{"formula": "rutile GeO2", "sg": "P42/mnm", "case": "As on Ge's site next to a vacancy of Ge, charge -2, spin 1/2, about C1 symmetry, nucleus: O with 3 Ge at 1.87 to 1.92 Å, 2.65 Å from the atom with the most spin", "xc": "HSE06", "PAW-sphere p spin population of the atom [electrons]": 0.017}
{"formula": "Pd3Be", "sg": "Cmcm, no. 63", "case": "(010) single crystal, transport along [100], fully diffuse surface scattering (p = 0)", "xc": "r²SCAN + a Boltzmann size-effect model", "remark": "not checked against measurements; its bulk resistivity comes from a calculation that missed its lab check", "resistivity of a 5 nm wide square wire at 295 K [uOhm cm]": 10.6, "resistivity of a 10 nm wide square wire at 295 K [uOhm cm]": 7.49, "resistivity of a 20 nm wide square wire at 295 K [uOhm cm]": 5.78}
{"formula": "alpha-Ge", "case": "Au on a lattice site, at the experimental lattice parameters, charge state -1", "xc": "r2SCAN", "remark": "the ground state's spin is unsure", "average Bader charge of 3 Ge atoms 2.4 Å from the defect center [e]": 0.14, "QTAIM charge of a single Ge atom 2.5 Å away from the defect centre [e]": 0.20, "average Bader charge of 4 Ge atoms 3.9 Å from the defect center [e]": 0.00, "average Bader charge of 5 Ge atoms 4.0 Å from the defect center [e]": 0.00, "average Bader charge of 3 Ge atoms 4.1 Å from the defect center [e]": -0.01}
{"formula": "wurtzite GaN", "case": "Li substituting for Ga adjacent to Mn substituting for Ga, charge +1, spin 1/2, about Cs symmetry, nucleus: Ga with 4 N at 1.93 to 1.95 Å, 5.19 Å from the atom with the most spin", "xc": "HSE06", "remark": "the ground state is unsure; may not be the lowest state of this charge; may be spin-contaminated", "⁶⁹Ga quadrupole coupling constant [MHz]": 12.4, "η_EFG": 0.12, "local spin population from Voronoi analysis [electrons]": 0.004, "s-orbital spin population in the atom's PAW sphere [electrons]": 0.005, "PAW-sphere p spin population of the atom [electrons]": 0.010, "d-projected spin magnetization within the atom's PAW sphere [electrons]": -0.009}
{"formula": "initially bare Si0.5Ge0.5(100)-p(2×2) with buckled dimers after adsorption of 0.8 O per nm²", "case": "reaction O(g) → O(surface), 1.23 nm² supercell", "xc": "r²SCAN+rVV10", "remark": "this method missed its lab check on metals; a rebuilt layer, which a real surface needn't reach; one random arrangement of the alloy", "average reaction energy from zero to this coverage [eV]": -6.67}
{"formula": "free-standing (101) slab of tetragonal (P42/nmc) HfO2 with 6 cation layers", "case": "indexed on a 3.6 × 3.6 × 5.2 Å cell, with 2 H2O taken up on each face, doped with 1 Si for Hf per 45 Å² cell, dopants in the outermost cation layer at the face with the lower vacuum level before doping", "xc": "r²SCAN+rVV10", "remark": "this method missed its lab check; includes the doped film's leaving its phase", "silicon segregation energy ΔE_seg (zero at the film center, negative = more stable) [eV per Si]": -0.767}
{"formula": "nitrided SiO2 on 4H-SiC(11-20)", "case": "Si atom (bonded to 4 O at 1.60 to 1.64 Å; 5.2 Å from the defect's centre; 3.5 Å into the amorphous SiO2 from the interface) at interstitial H (charge +1; at the interface) in a stack", "xc": "r²SCAN ΔSCF on HSE06 geometries", "remark": "atoms' shifts narrowly missed their lab check; one small model of the interface; the frozen core made Si's shifts 12% too large in test molecules; includes this model's interface dipole", "Si 2p XPS chemical shift from the mean binding energy in the defect-free 4H-SiC interior [eV]": 3.31}
{"formula": "CuAl2", "sg": "I4/mcm, no. 140", "case": "interstitial C paired with Si substituting for Cu, θ phase, supercell of 96 sites, pair separation 3.83 Å, 1 common host neighbour, C coordinated by 4 Al", "xc": "RPBE on rescaled r²SCAN geometries", "remark": "not checked against measurements; the lone Si has another site of nearly the same energy; may not be converged with the k-mesh", "binding energy (positive for attraction) [eV]": -0.036}
{"formula": "CoSi2", "case": "(597) surface plane, fluorite-type, no reconstruction, stoichiometric stepped surface with (111) terraces ending in a full Si-Co-Si layer, edge termination ranked second in stability by PBEsol at the midpoint of the chemical potential range, minimum coordination number 5 (on Si)", "xc": "PBEsol", "remark": "not checked against measurements", "surface energy σ [J/m^2]": 2.04}
{"formula": "AlH2(N(CH3)3) adsorbed at the Al-terminated (10-11) face of Ni2Al3", "xc": "rev-vdW-DF2", "remark": "this method missed its lab check", "energy of formation from Al(s), CH4(g), NH3(g) and H2(g) [eV]": 1.04}
{"formula": "beta-Ga2O3", "sg": "C2/m, no. 12", "case": "Ca substituting for Ga adjacent to a vacant O site, charge +3, spin 1, on the Ga site with 4 O at a mean 1.84 Å and the O site with 3 Ga at a mean 1.91 Å, about C1 symmetry, nucleus: Ga with 4 O at 1.83 to 1.85 Å, 3.32 Å from the atom with the most spin", "xc": "DD-PBE0 on HSE06 geometries", "⁶⁹Ga quadrupole coupling constant [MHz]": 15.9, "local spin population from Voronoi analysis [electrons]": -0.003}
{"formula": "2H-MoTe2 (P63/mmc) with W on 4.17% of the Mo sites (5.4×10²⁰ cm⁻³)", "case": "bulk layered crystal, periodic array of neutral dopants, at the undoped r2SCAN+rVV10 lattice, no spin-orbit coupling", "xc": "LAK on r²SCAN+rVV10 geometries", "remark": "not checked against measurements", "electron–dopant scattering potential (rms matrix element × cell volume) for states 0.59 Å⁻¹ apart and 0.02 eV from the band edge [eV Å³]": 4}